Computed values

Compound & Case & Theory & Remark & Result \\
\hline
F/H-terminated AlN(10$\bar{1}$0) surface, with one F atop every topmost Al and one H atop every topmost N & recoil ejection of N from the surface, N recoil perpendicular to and away from the surface, site 2.47 Å below the outermost atom, 4 N–Al surface bonds, cell area 0.93 nm², 0 K & r2SCAN & not checked against measurements & frozen-atom removal energy (to take neutral N far away with every atom frozen) 11.78 eV \\
rearranged form of bare monoclinic HfO2(001), then modified (added HCl: 8.5 per nm²) & recoil ejection of HCl from the surface, outward-normal kick to the whole HCl, not covalently bound to the surface, Cl topmost, 1.06 nm² surface cell at 0 K & r2SCAN+rVV10 on r2SCAN geometries & not checked against measurements & frozen-atom removal energy (to take neutral HCl far away with every atom frozen) 0.24 eV \\
reconstructed OH-terminated amorphous InGaZnO$_4$ after addition of HCl at 5.2 per nm² & recoil ejection of ZnCl from the surface, collective outward-normal kick to ZnCl, 1 Zn-O and 2 Zn-Cl surface bonds, Zn 1.47 Å below the highest atom, 1.16 nm² cell, 0 K & r2SCAN+rVV10 on r2SCAN geometries & not checked against measurements; a learned potential made the glass & frozen-atom removal energy (to take neutral ZnCl far away with every atom frozen) 6.36 eV \\
(100)-oriented Si$_{0.5}$Ge$_{0.5}$ (2×1 surface reconstruction, termination of 1 H/dimer atom) & recoil ejection of H from the surface, H coordinated to 1 Si of the surface, topmost atom 0.08 Å higher, H kicked straight out along the normal, lateral cell area 1.22 nm², 0 K & r2SCAN & not checked against measurements & frozen-atom removal energy (to take neutral H far away with every atom frozen) 3.51 eV \\